Simulation summary

With r²SCAN, we obtain for hexagonal 4H-SiC with B at a doping level of 10^20 cm⁻³ (growth conditions: 2175 °C, anion share 0.7) a decimal logarithm of the hole number density per cubic centimetre of 19.27, a log10 of the compensating charge density in e/cm³ of 17.07 and a dopant supersaturation of 0.172 eV.
With r²SCAN, we obtain for (110)-oriented GaP covered with 2-plane Si, then P, then Zn an electron barrier height of 1.21 eV.
Calculations on TbCo2In (Pmma) with r2SCAN meta-GGA (remark: 4f moments left out; the magnetic order is undecided) yield a site magnetic moment (max.) of 1.91 μB, a saturation magnetisation μ_0M_s of 0.00 T, a magnitude of the spin polarisation of the Fermi-level density of states of 0.0 % and an energetic preference for ferromagnetism over the lowest-lying alternative ordering of -2 meV per magnetic atom.
Calculations on Nd1 O1 S1 (Cmce, orthorhombic) with r2SCAN meta-GGA yield an average volume per atom of 18.5 Å^3/atom.
With r²SCAN, we obtain for ZnSe with 40% ZnS, doped with 10^16 cm⁻³ Li, grown at 825 °C with anion share 1 and 10^−1 bar of hydrogen, annealed at 500 °C (remark: hydrogen from H2 or its compound with the anion, whichever gives it the lower chemical potential) a decimal logarithm of the hole number density per cubic centimetre of 16.99, a log10 concentration at the solubility limit (at./cm³) of 20.08 and a dopant supersaturation of -1.36 eV.
Calculations on ordered W₀.₂₅Mo₁.₇₅N₃ (P1, triclinic) with r2SCAN meta-GGA yield a heat of formation of -0.50 eV per atom.
With DFT (PBEsol), we obtain for FeTiTe (F-43m) (compare: mixture) a V_PBEsol of 16.32 Å^3/atom and an E_f (PBEsol) of -0.584 eV per atom.
With r2SCAN meta-GGA, we obtain for the Rh-Au-Zn compound RhAuZn₂ (Fm3̄m, cubic) a heat of formation of -0.34 eV per atom.
Calculations on RbBa3(N3)Te3 (P21/c) with HSE06 hybrid DFT yield a calculated smallest direct band-gap energy Eg,dir of 2.48 eV.
With r²SCAN+rVV10, we obtain for the Y-Ni-Pb compound Y₂Ni₂Pb (Cmmm, orthorhombic) a calculated density of 8.14 g/cm3, an energy above the convex hull of competing phases of 25 meV atom⁻¹, a cohesive energy Ec of 4.84 eV per atom and a D(EF) of 0.60 per eV per atom.
Calculations on Cs5 H3 Mo4 O16 (P1, triclinic) with r2SCAN meta-GGA yield a net magnetic moment μ of 0.00 Bohr magnetons per atom.
Calculations on interstitial H in Dy5Pd2Al (I4/mcm) with r2SCAN meta-GGA (remark: 4f moments left out) yield an interstitial hydrogen binding energy of 1.22 eV, a lattice volume expansion due to a single hydrogen interstitial of 0.2 Å^3 and a change in total magnetic moment of the cell on adding one H atom of -1.4 μB.
Calculations on the (102) face of V-W compound VW (P4/nmm, tetragonal) with DFT (PBE) yield a work function φ of 4.75 eV.
With r²SCAN+rVV10, we obtain for the (112̄2) face of tantalum nitride (TaN) (P6̄2m, hexagonal) an E_surf of 3.07 J/m2.
Calculations on a (101̄0)-oriented As1 Ce1 H1 surface (P6₃/mmc, hexagonal) with r²SCAN+rVV10 yield an E_surf of 1.12 J/m2.
Calculations on the [OV]⁰ point defect in the 3C polytype of SiC at (+0.8, +0.8, 0) percent strain with r²SCAN yield a zero-phonon energy E_ZPL of 1.377 eV, a Huang–Rhys vibronic coupling parameter S of 1.86, an inverse radiative decay rate of 23.6 ns and a Δμz of -1.62 D.
With r2SCAN meta-GGA, we obtain for ordered Mg₀.₇₅Cd₀.₂₅ (P6₃/mmc, hexagonal) a calculated density of 3.60 g/cm3, an energy above the convex hull of competing phases of -8 meV atom⁻¹, a cohesive energy Ec of 1.63 eV per atom and a D(EF) of 0.28 per eV per atom.
With PET-MAD, by classical dynamics, we obtain for scandium zirconium fluoride (ScZrF₇) (Cmmm, orthorhombic) (element: F, temperature: 800, vacancies: 0) a log10 of the F tracer diffusivity (or its upper bound) at 800 K in the defect-free crystal from universal MLIP molecular dynamics of -5.84 cm²/s, a decimal logarithm of the perfect-crystal fluorine-ion conductivity at 800 K (universal-potential molecular dynamics, estimate or upper limit) of -1.15 S/cm and a universal-potential MD activation energy Q for fluorine diffusion in the ideal crystal of 0.29 eV.
With r2SCAN meta-GGA, we obtain for the Rh-Ir compound RhIr₃ (Pm3̄m, cubic) a calculated density of 20.05 g/cm3, an energy above the convex hull of competing phases of 10 meV atom⁻¹, a cohesive energy Ec of 6.71 eV per atom and a D(EF) of 0.95 per eV per atom.
With HSE06 hybrid DFT, we obtain for Bi1 Ca1 Cl1 O2 (R3̄m, rhombohedral) a calculated smallest direct band-gap energy Eg,dir of 3.28 eV.
Calculations on sodium lanthanum titanium oxide (NaLaTi₂O₆) (P2₁/m, monoclinic) (compare: structure) with DFT-LDA yield a V0 (LDA) of 11.71 Å^3/atom and an E_form calculated within the LDA of -3.344 eV per atom.
Calculations on Cu3Au-type TiPt₃ with DFT (PBE) yield a heat of formation of -0.86 eV per atom.
With drift-diffusion with HSE06 capture coefficients and PBE+U band edges corrected to HSE06, we obtain for Hg in a 400 nm Ga₁₇In₁₉N₃₆ layer doped at 1 × 10¹⁸ cm⁻³ an OCV of 1.18 V.
Calculations on SiGeO₄ with the LAU topology at 226 K and 3 bar (Kr alone) with PBE-D4 yield a migration barrier through the crystal of 7.70 RT and a decimal logarithm of the adsorption Henry coefficient in mmol·g⁻¹·bar⁻¹ of 2.69.